DFT results

When Bi_{Sb} (3-fold site) in BaSb3 in C2/m (1 of 24 replaced) is calculated with HSE06 hybrid DFT, the substitution energy is 0.15 eV.
We ran HSE06 hybrid DFT on Mn_{W} (next to 3 Mo, 4 Ta and 7 W) in Ta2W4Mo in R-3m (1 of 16 replaced) and found that its substitution energy is 1.99 eV.
We ran r2SCAN meta-GGA on Ta substituting for Zr in MgZrNi2Bi2 in Fdd2 (1 in 4) and found that its substitution energy is 2.17 eV.
We ran DFT (PBEsol) on Pr_{La} in La3BiO6 in R-3 (1 of 12 replaced) and found that its substitution energy is 0.41 eV.
We ran r2SCAN meta-GGA on La substituting for Ca in CaPd2Sb in Pnma (1 in 8) and found that its substitution energy is -0.59 eV.
When Ag_{Hf} in cubic hafnium(IV) nitride (1 of 24 replaced) is calculated with r2SCAN meta-GGA (remark: doubtful), the substitution energy is 9.25 eV.
When Na_{Hg} in cinnabar-type mercury selenide (1 of 12 replaced) is calculated with PET-OMat-S (machine-learned potential), the substitution energy is -0.85 eV.
When Y substituting for Tb in TbAl2 in Fd-3m (1 in 8) is calculated with r2SCAN meta-GGA, the substitution energy is -0.14 eV.
We ran r2SCAN+rVV10 on In substituting for Co in fluorite-type CoSi2 in Fm-3m (1 in 16) and found that its substitution energy is 3.83 eV.
We ran r2SCAN meta-GGA on Mn_{Ir} in IrAlF6 in R-3 (1 of 4 replaced) and found that its substitution energy is -5.02 eV.
When Pb_{Al} (next to 8 Al and 4 Ta) in Ta4Al5 in I4/mmm (1 of 15 replaced) is calculated with mBEEF (remark: doubtful: it includes the strain energy of another functional's geometry), the substitution energy is 2.09 eV.
We ran r2SCAN meta-GGA on Mo substituting for Bi in BaBi2O6 in Fddd (1 in 8) and found that its substitution energy is -4.52 eV.
When Nb_{Ta} (site 4 of 4) in Ta4Cr2C3 in P3m1 (1 of 16 replaced) is calculated with WC (remark: doubtful: it includes the strain energy of another functional's geometry), the substitution energy is 0.19 eV.
When As_{S} in Ag2CdSnS2Se2 in Fmm2 (1 of 8 replaced) is calculated with DFT-LDA (remark: doubtful: it includes the strain energy of another functional's geometry), the substitution energy is 1.42 eV.
When B_{Hg} in stannite Cu2HgGeS4 (1 of 4 replaced) is calculated with DFT (PBEsol), the substitution energy is 0.96 eV.
We ran DFT (PBEsol) on Ba_{Sr} in SrAuAg in Pnma (1 of 8 replaced) and found that its substitution energy is 0.12 eV.
When Zn_{Sn} in L12 Pd3Sn (1 of 8 replaced) is calculated with r2SCAN+rVV10 (remark: doubtful), the substitution energy is 0.89 eV.
When Si_{P} in ordered Ga0.5Al0.5P0.5As0.5 in P3m1 (1 of 9 replaced) is calculated with r2SCAN meta-GGA (remark: doubtful), the substitution energy is 2.44 eV.
When In substituting for Mg in MgZnSe2 in I-42d (1 in 8) is calculated with r2SCAN meta-GGA, the substitution energy is 2.64 eV.
We ran r2SCAN meta-GGA on Se substituting for Pb in α-PbO2 in Pbcn (1 in 8) and found that its substitution energy is 1.91 eV.
When Pb substituting for Sn in SrLa2Sn2 in P4/mbm (1 in 12) is calculated with r2SCAN meta-GGA, the substitution energy is 0.16 eV.
We ran r2SCAN meta-GGA on Cd_{Al} (12-fold site) in IrCuAl2 in Cmme (1 of 24 replaced) (remark: doubtful) and found that its substitution energy is 1.66 eV.
We ran DFT-LDA on Al_{Zn} (site 3 of 4) in Cd3Zn4O7 in Cm (1 of 12 replaced) (remark: doubtful: it includes the strain energy of another functional's geometry) and found that its substitution energy is -3.58 eV.
When Ga_{Cd} (site 1 of 6) in Cd6ZnS2Se5 in R3m (1 of 24 replaced) is calculated with DFT-LDA (remark: doubtful: it includes the strain energy of another functional's geometry), the substitution energy is 0.51 eV.